Crystal  System  Theory  Remark  Result
α-cristobalite SiO2(101) surface with 4.9 single silanols/nm²  etch step (*O)3SiF + HF(g) → (*O)2SiF2 + *OH (HF breaking the Si-O back bond; biaxially strained by -2%), 1.57 nm² slab model  transition-state theory on HSE06-D3(BJ)//r2SCAN+rVV10 with a ωB97M-V cluster correction  r2SCAN+rVV10 missed its lab check on barriers; a lower path may exist  log10(r/s⁻¹) for barrier crossing per vacant site from the gas at 1 Torr and 25 °C -16.0; log10(r/s⁻¹) for barrier crossing per vacant site from the gas at 1 Torr and 250 °C -8.1; log10(r/s⁻¹) for barrier crossing per vacant site from the gas at 1 Torr and 600 °C -3.8; log10 of the rate constant in s⁻¹ for passage from the adsorbed state through the TS at 25 °C -15.9; log10 of the rate constant in s⁻¹ for passage from the adsorbed state through the TS at 250 °C -3.8; log10 of the rate constant in s⁻¹ for passage from the adsorbed state through the TS at 600 °C 2.6
diamond(111) fully capped with H (one H per top C, 1.0 ML)  etch step (*C)3CH + HF(g) → (*C)2CHF + *CH (HF breaking the C-C back bond), 0.88 nm² slab model  transition-state theory on HSE06-D3(BJ)//r2SCAN+rVV10  r2SCAN+rVV10 missed its lab check on barriers  log10(r/s⁻¹) for barrier crossing per vacant site from the gas at 1 Torr and 25 °C -93.4; log10(r/s⁻¹) for barrier crossing per vacant site from the gas at 1 Torr and 250 °C -52.1; log10(r/s⁻¹) for barrier crossing per vacant site from the gas at 1 Torr and 600 °C -30.1; log10 of the rate constant in s⁻¹ for passage from the adsorbed state through the TS at 25 °C -87.2
otherwise H-terminated 3C-SiC(001)-(2×1) surface  reaction SiF4(g) → SiF3* + F* (dissociative adsorption) at the two atoms of one dimer (bare Si and bare Si), lateral cell area of 1.52 nm²  transition-state theory on RPBE//r2SCAN+rVV10  r2SCAN+rVV10 missed its lab check on barriers  log10(rate/s⁻¹) per free site from the gas at 1 Torr, 1100 °C 0.1; log10(rate/s⁻¹) per free site from the gas at 1 Torr, 1350 °C 0.5; log10(rate/s⁻¹) per free site from the gas at 1 Torr, 1600 °C 0.9
(100)-oriented germanium (2×1 surface, 1 SH + 1 H on each dimer, all SH on one side of the dimer row)  etch step (*Ge)2(*GeH)Ge(SH) + HBr(g) → (*Ge)2(*GeH)GeBr + H2S(g) (HBr replacing SH), the Ge whose 2.27 Å bond is severed, initially bonded to S (2.27 Å) and Ge (2.45, 2.46, 2.51 Å), simulation cell of 1.28 nm²  transition-state theory on r2SCAN+rVV10  this method missed its lab check on barriers  log10(r/s⁻¹) for barrier crossing per vacant site from the gas at 1 Torr and 25 °C -3.3; log10(r/s⁻¹) for barrier crossing per vacant site from the gas at 1 Torr and 250 °C -1.0; log10(r/s⁻¹) for barrier crossing per vacant site from the gas at 1 Torr and 600 °C 0.3; log10 of the rate constant in s⁻¹ for passage from the adsorbed state through the TS at 25 °C 0.6; log10 of the rate constant in s⁻¹ for passage from the adsorbed state through the TS at 250 °C 5.7; log10 of the rate constant in s⁻¹ for passage from the adsorbed state through the TS at 600 °C 8.3
β-Si3N4(10-10) slab capped with 4.5 NH2/nm² and 4.5 NH/nm²  etch step (*N)2Si(OH)2 + H2O(g) → (*N)Si(OH)3 + *NH (H2O breaking the Si-N back bond, with a neighbouring group of the surface as the proton's relay; once the site has reacted with 1 H2O), 1.32 nm² slab model  transition-state theory on HSE06-D3(BJ)//r2SCAN+rVV10  r2SCAN+rVV10 missed its lab check on barriers  log10(r/s⁻¹) for barrier crossing per vacant site from the gas at 1 Torr and 25 °C -19.3; log10(r/s⁻¹) for barrier crossing per vacant site from the gas at 1 Torr and 250 °C -10.1; log10(r/s⁻¹) for barrier crossing per vacant site from the gas at 1 Torr and 600 °C -5.0; log10 of the rate constant in s⁻¹ for passage from the adsorbed state through the TS at 25 °C -18.8; log10 of the rate constant in s⁻¹ for passage from the adsorbed state through the TS at 250 °C -5.4; log10 of the rate constant in s⁻¹ for passage from the adsorbed state through the TS at 600 °C 1.6
Si(100)-(2×1), with one H on each dimer atom  etch step (*Si)2(*SiH)Si• + COF2(g) → (*Si)2(*SiH)SiF + COF(g) (the dangling bond taking F from COF2), 1.18 nm² cell  transition-state theory on HSE06-D3(BJ)//r2SCAN+rVV10  this method missed its lab check on barriers; semilocal DFT tends to lower or remove radicals' barriers  log10(r/s⁻¹) for barrier crossing per vacant site from the gas at 1 Torr and 25 °C -16.6; log10(r/s⁻¹) for barrier crossing per vacant site from the gas at 1 Torr and 250 °C -8.3; log10(r/s⁻¹) for barrier crossing per vacant site from the gas at 1 Torr and 600 °C -3.6; log10 of the rate constant in s⁻¹ for passage from the adsorbed state through the TS at 25 °C -9.3; log10 of the rate constant in s⁻¹ for passage from the adsorbed state through the TS at 250 °C 0.2
(2×1)-reconstructed Si0.5Ge0.5(100) surface with each dimer atom terminated by one chlorine atom  etch step (*Si)SiCl3 + HCl(g) → *SiH + SiCl4(g) (HCl breaking the last Si-Si back bond; once the site has reacted with 2 HCl), Si center with initial d(Si–Cl) = 2.04, 2.04, 2.04 Å and d(Si–Si) = 2.38 Å, breaking the 2.38 Å bond, cell area 1.22 nm²  transition-state theory on HSE06-D3(BJ)//r2SCAN+rVV10 with a ωB97M-V cluster correction  r2SCAN+rVV10 missed its lab check on barriers; a higher saddle may lie on the way; a lower path may exist; includes the strain of a crowded layer; one random arrangement of the alloy  log10(r/s⁻¹) for barrier crossing per vacant site from the gas at 1 Torr and 25 °C -30.8; log10(r/s⁻¹) for barrier crossing per vacant site from the gas at 1 Torr and 250 °C -16.3; log10(r/s⁻¹) for barrier crossing per vacant site from the gas at 1 Torr and 600 °C -8.5; log10 of the rate constant in s⁻¹ for passage from the adsorbed state through the TS at 25 °C -24.3; log10 of the rate constant in s⁻¹ for passage from the adsorbed state through the TS at 250 °C -9.0
α-AlF3(11-20) slab  ligand transfer F* + HI → I* + HF, which hands I to a top Al atom (originally bonded to 5 F), A = 1.39 nm² per surface cell  transition-state theory on r2SCAN+rVV10  this method missed its lab check on barriers; the products lie above the transition state  log10(rate/s⁻¹) per free site, from the gas at 1 Torr and 150 °C 4.1; log10(rate/s⁻¹) per free site, from the gas at 1 Torr and 250 °C 3.7; log10(rate/s⁻¹) per free site, from the gas at 1 Torr and 350 °C 3.5; lg(k/s⁻¹) at 150 °C, reactant already adsorbed 7.5; lg(k/s⁻¹) at 250 °C, reactant already adsorbed 8.4; lg(k/s⁻¹) at 350 °C, reactant already adsorbed 9.0
amorphous Si2N2O with 1.7 NH2, 3.4 OH and 3.4 NH per nm²  etch step (*N)(*O)2Si(NH2) + HCl(g) → (*N)(*O)2SiCl + NH3(g) (HCl replacing NH2), at the Si that starts bonded to O at 1.63, O at 1.64, N at 1.71 and N at 1.72 Å, whose 1.71 Å bond breaks, 1.18 nm² cell  transition-state theory on HSE06-D3(BJ)//r2SCAN+rVV10  r2SCAN+rVV10 missed its lab check on barriers; a higher saddle may lie on the way; its edge-sharing tetrahedra may be unusually reactive; one patch of a glass that a learned potential made; one site of one small amorphous model; the saddle covers only a later part of the step; the surface is metastable, as it has a lower form  log10(r/s⁻¹) for barrier crossing per vacant site from the gas at 1 Torr and 250 °C 1.4; log10(r/s⁻¹) for barrier crossing per vacant site from the gas at 1 Torr and 600 °C 1.6
bare GaP(110)  reaction GeH4(g) → GeH3* + H* (dissociative adsorption; GeH3 goes to the Ga atom and H to the P atom) at two bonded surface atoms (bare Ga and bare P), lateral cell size 1.25 nm²  transition-state theory on HSE06-D3(BJ)//r2SCAN+rVV10  r2SCAN+rVV10 missed its lab check on barriers  log10(r/s⁻¹) per free site from the gas at 1 Torr and 400 °C -2.1; log10(r/s⁻¹) per free site from the gas at 1 Torr and 550 °C -1.0; log10(r/s⁻¹) per free site from the gas at 1 Torr and 700 °C -0.2; lg(k/s⁻¹) for passage over the barrier from the adsorbed state at 400 °C 3.8; lg(k/s⁻¹) for passage over the barrier from the adsorbed state at 550 °C 5.4; lg(k/s⁻¹) for passage over the barrier from the adsorbed state at 700 °C 6.6
clean InP(001)-2×4 with mixed dimers  reaction H2Se(g) → SeH* + H* (dissociative adsorption; SeH goes to the In atom and H to the P atom) at the two atoms of one dimer (bare In and bare P), 2.77 nm² cell  transition-state theory on HSE06-D3(BJ)//r2SCAN+rVV10  r2SCAN+rVV10 missed its lab check on barriers  log10(r/s⁻¹) per free site from the gas at 1 Torr and 550 °C 4.6; log10(r/s⁻¹) per free site from the gas at 1 Torr and 700 °C 4.3; lg(k/s⁻¹) for passage over the barrier from the adsorbed state at 400 °C 10.3; lg(k/s⁻¹) for passage over the barrier from the adsorbed state at 550 °C 10.6; lg(k/s⁻¹) for passage over the barrier from the adsorbed state at 700 °C 10.7
GaAs(001)-β2(2×4), clean  reaction CCl4(g) → CCl3* + Cl* (dissociative adsorption; CCl3 goes to the As atom and Cl to the Ga atom) at a threefold atom at the trench's edge and the dimer atom that it bears (bare Ga and bare As), lateral cell area of 2.55 nm²  transition-state theory on HSE06-D3(BJ)//r2SCAN+rVV10  r2SCAN+rVV10 missed its lab check on barriers; a carrier lies partly on the slab's underside; a spin crossing wasn't calculated; a structure isn't fully relaxed; its electronic state is in doubt; the path was followed in a higher electronic state  log10(rate/s⁻¹) per free site from the gas at 1 Torr, 400 °C 2.3; log10(rate/s⁻¹) per free site from the gas at 1 Torr, 550 °C 2.4; log10(rate/s⁻¹) per free site from the gas at 1 Torr, 700 °C 2.5; common logarithm of the rate constant in s⁻¹ for the adsorbed reactant to cross the barrier at 400 °C 8.3; common logarithm of the rate constant in s⁻¹ for the adsorbed reactant to cross the barrier at 550 °C 9.0; common logarithm of the rate constant in s⁻¹ for the adsorbed reactant to cross the barrier at 700 °C 9.6
hydroxylated monoclinic HfO2(-111) with 2.3×10¹⁴ cm⁻² terminal and 2.3×10¹⁴ cm⁻² bridging OH groups  reaction Fe(CO)5 → Fe(CO)4* + CO (neutral ligand's displacement), lateral cell area of 1.31 nm²  transition-state theory on HSE06-D3(BJ)//r2SCAN+rVV10  not checked against measurements  log10(rate/s⁻¹) per free site from the gas at 1 Torr, 100 °C -6.5; log10(rate/s⁻¹) per free site from the gas at 1 Torr, 200 °C -5.1; log10(rate/s⁻¹) per free site from the gas at 1 Torr, 300 °C -4.1; log10(rate/s⁻¹) per free site from the gas at 1 Torr, 400 °C -3.4; common logarithm of the rate constant in s⁻¹ for the adsorbed reactant to cross the barrier at 100 °C -5.3; common logarithm of the rate constant in s⁻¹ for the adsorbed reactant to cross the barrier at 200 °C -1.4